At the r2SCAN+rVV10 level, an Zn(0001) substrate with a pseudomorphic Pt coating (1 ML coverage) shows an electron work function of 5.43 eV, a nearest-neighbor distance from the first layer to substrate Zn of 2.67 Å, a Bader atomic charge averaged over the first layer of -0.27 e, a top-layer spin magnetic moment per atom (Hirshfeld, absolute value) of 0.00 μB and a surface-layer d-band centre with respect to the Fermi level of -3.07 eV.
According to RPBE on rescaled r2SCAN geometries, a free-standing 2.14 nm diameter [100] nanowire of NiAl in Pm-3m (88 atoms per repeat, as Al44Ni44) (remark: this method missed its lab check on elements' work functions) has a Φ of 4.36 eV.
At the r2SCAN+rVV10 level, an Ir(100) substrate with a pseudomorphic Nb coating (2 ML thick) shows an electron work function of 4.76 eV, a nearest-neighbor distance from the first layer to substrate Ir of 2.83 Å, a Bader atomic charge averaged over the first layer of 0.69 e, a top-layer spin magnetic moment per atom (Hirshfeld, absolute value) of 0.00 μB and a surface-layer d-band centre with respect to the Fermi level of 0.94 eV.
According to r2SCAN+rVV10, an epitaxial Al film lattice-matched in plane to single-layer MoS₂ (1 ML coverage) has an electron work function of 3.72 eV, a nearest-neighbor distance from the first layer to substrate S of 2.50 Å, a Bader atomic charge averaged over the first layer of 0.35 e and a top-layer spin magnetic moment per atom (Hirshfeld, absolute value) of 0.00 μB.
According to r2SCAN+rVV10, an Au(111) substrate with a pseudomorphic Al coating (1 ML coverage) has an electron work function of 4.38 eV, a nearest-neighbor distance from the first layer to substrate Au of 2.74 Å, a Bader atomic charge averaged over the first layer of 0.66 e and a top-layer spin magnetic moment per atom (Hirshfeld, absolute value) of 0.00 μB.
At the rev-vdW-DF2 level, an adlayer of ZrCp on Si-terminated ZrSi2(021) (axes c < a < b) (1.53 nm² cell) (remark: at best metastable in rev-vdW-DF2; a forced packing, past saturation) shows a work function at an adsorbate density of 6.6 nm⁻² of 3.85 eV and a mean Bader charge per adsorbate at 6.6 per nm² of 0.48 e.
At the rev-vdW-DF2 level, an adlayer of CHC on Al/Sc-terminated Al3Sc(111) (1.16 nm² cell) (remark: the surface itself rearranges) shows a work function at an adsorbate density of 6.9 nm⁻² of 3.78 eV.
According to rev-vdW-DF2, CH₃O-covered Rh(111) (simulation cell of 1.01 nm² in the surface plane) has a work function at an adsorbate density of 7.9 nm⁻² of 3.99 eV, a mean Bader charge per adsorbate at 7.9 per nm² of -0.43 e, a work function at an adsorbate density of 8.9 nm⁻² of 4.00 eV, a mean Bader charge per adsorbate at 8.9 per nm² of -0.43 e, a work function at an adsorbate density of 9.9 nm⁻² of 3.79 eV and a mean Bader charge per adsorbate at 9.9 per nm² of -0.44 e.
According to RPBE//r2SCAN+rVV10, TiN(111), with a full layer of O in the places of the next N, after adsorbing 3.2 Cl per nm² (lateral cell area of 0.93 nm²) (remark: a rebuilt layer, which a real surface needn't reach) has an electron work function of 5.67 eV and a Δφ vs. the unmodified surface of 0.30 eV.
According to RPBE//r2SCAN+rVV10, the (100) face of cubic TaN carrying 1.3 adsorbed fluorine atoms per nm², with no adsorbates beforehand (lateral cell area of 0.77 nm²) (remark: the starting surface has a lower form) has an electron work function of 3.56 eV and a Δφ vs. the unmodified surface of 0.62 eV.
At the r2SCAN+rVV10 level, an Ag(111) substrate with a pseudomorphic Fe coating (1 ML coverage) shows an electron work function of 4.54 eV, a nearest-neighbor distance from the first layer to substrate Ag of 2.72 Å, a Bader atomic charge averaged over the first layer of 0.16 e, a top-layer spin magnetic moment per atom (Hirshfeld, absolute value) of 3.18 μB and a surface-layer d-band centre with respect to the Fermi level of -1.37 eV.
According to r2SCAN, a free-standing wire, 0.8 nm across and running along [110], of tetragonal NbAs in No. 109 (14 atoms/cell, cell formula Nb₇As₇) (remark: this method missed its lab check on elements' work functions; partly reconstructed from the ideal cut) has a Φ of 4.36 eV.